DFT results

According to HSE06, on r2SCAN's cells, orthorhombic SnSrS₃ (Pnma, No. 62) has a slope of the HSE06 band gap with pressure of -21 meV per GPa and a HSE06 gap's slope with the logarithm of the volume of 1.16 eV. According to DFT (r2SCAN), Np2Ni21B6 (Fm-3m) has a formation energy of -0.3 eV per atom. According to DFT (r2SCAN), orthorhombic Zn₂PtLa (Pnma, No. 62) (no spin) has a formation energy of -0.7 eV per atom. At the DFT-PBE level, hexagonal LiB (P6₃/mmc, No. 194) shows a density of 1.36 g/cm³, an energy above competing phases of -1 meV/atom, a cohesive energy of 4.09 eV/atom and a states at Fermi level of 0.18 per eV per atom.